Computed values

Within PBE, TiVO₄ (space group Cmmm) (-2% uniaxial strain along [001]) is found to have a longest distance from O to its first shell of neighbours of 2.032 Å and a mean transverse strain of 0.642 %. Within PBEsol, GaAlO₃ (space group Cm) (-1% biaxial strain in the (001) plane) is found to have a longest distance from O to its first shell of neighbours of 2.067 Å and a strain normal to the (001) plane of 0.620 %.